Simulation summary

ScZnAlO4 (R3m), +1.5% biaxial strain in the (0001) plane, other dimensions held; LDA (remark: doubtful); hole effective mass (harmonic mean over directions) 1.701 m₀
GeSc$_{4}$Te$_{7}$ (P-3m1); LDA; hole effective mass (harmonic mean over directions) 0.392 m₀
ordered W$_{0.25}$Mo$_{0.75}$S$_{0.75}$Te$_{1.25}$ (Pm), at 1 GPa; GLLB-SC; hole effective mass (harmonic mean over directions) 2.363 m₀
Al$_{5}$C$_{3}$N (P6$_{3}$/mmc), ε_[0001] = +1%, uniaxial; PBEsol; hole effective mass (harmonic mean over directions) 0.694 m₀; strain energy 1.003 meV per atom; uniaxial stress σ (positive in tension) 2.926 GPa
Y$_{2}$S$_{2}$Se (P-3m1); LDA; hole effective mass (harmonic mean over directions) 1.315 m₀
AlB$_{2}$N$_{3}$ (P6$_{3}$/mmc), at 3 GPa; PBE+D3(BJ) (remark: doubtful); hole effective mass (harmonic mean over directions) 2.522 m₀
potassium yttrium mercury chloride KYHg$_{2}$Cl$_{8}$ (Cm); PBE (remark: doubtful); hole effective mass (harmonic mean over directions) 5.714 m₀
ordered MnSe$_{0.5}$Te$_{0.5}$ (C222); r2SCAN; hole effective mass (harmonic mean over directions) 1.248 m₀; maximum site-projected spin moment 4.237 μB
ordered In$_{0.25}$Al$_{0.75}$P$_{0.5}$As$_{0.5}$ (Pmm2), (010)-plane biaxial strain: +3%, cell clamped out of plane; PBEsol; hole effective mass (harmonic mean over directions) 0.209 m₀; strain energy 21.28 meV per atom; mean in-plane stress σ$_{∥}$ (positive = tensile) 4.712 GPa
LiZnSb (lithium zinc antimonide) (P6$_{3}$mc), ε_[010] = -2.4%, uniaxial; AM05+U; hole effective mass (harmonic mean over directions) 0.261 m₀
LiBeAs (P4/nmm), +2% uniaxial strain along [100]; PBE; hole effective mass (harmonic mean over directions) 0.289 m₀
HfSn2SiO8 (Pmmm), -1% biaxial strain in the (001) plane; rSCAN; hole effective mass (harmonic mean over directions) 2.061 m₀
zinc hafnium oxide Zn$_{2}$HfO$_{4}$ (Fd-3m); PBE (remark: doubtful); hole effective mass (harmonic mean over directions) 1.677 m₀
Sb$_{3}$ScSe$_{2}$Te$_{4}$, nanosheet; PBE; hole effective mass (harmonic mean over directions) 0.860 m₀
BiHfBaNaO$_{6}$ (P4/nmm); PBE (remark: doubtful); hole effective mass (harmonic mean over directions) 1.435 m₀
SbSBr (antimony sulfobromide) (Pnma), (010) biaxial strain, ε = +1%; PBE+D3; hole effective mass (harmonic mean over directions) 0.733 m₀
lead titanium tin oxide Pb$_{2}$TiSnO$_{6}$ (Pmm2); PBE; hole effective mass (harmonic mean over directions) 0.573 m₀
Cs4ClBr3 (Cmmm), -0.5% biaxial strain in the (001) plane; PBE+D4 (remark: doubtful); hole effective mass (harmonic mean over directions) 1.624 m₀
barium bismuth oxide Ba$_{2}$Bi$_{2}$O$_{5}$ (P2$_{1}$/c), (001) biaxial strain, ε = -1.2%; PBE (remark: doubtful); hole effective mass (harmonic mean over directions) 1.112 m₀
ScGaO3 (Cm), -1.6% biaxial strain in the (010) plane; r2SCAN (remark: doubtful); hole effective mass (harmonic mean over directions) 1.947 m₀
ordered HfS$_{0.25}$Se$_{1.75}$ (Cm), (100) biaxial strain, ε = +1.2%; rev-vdW-DF2; hole effective mass (harmonic mean over directions) 0.430 m₀
matlockite (PbFCl), (001) biaxial strain, ε = +3%; LDA; hole effective mass (harmonic mean over directions) 1.479 m₀
ordered InP$_{0.8}$As$_{0.2}$ (Cm); PBEsol; hole effective mass (harmonic mean over directions) 0.081 m₀
monoclinic ZrGeSiN4 (Pm, no. 6); PBE (remark: doubtful); hole effective mass (harmonic mean over directions) 1.597 m₀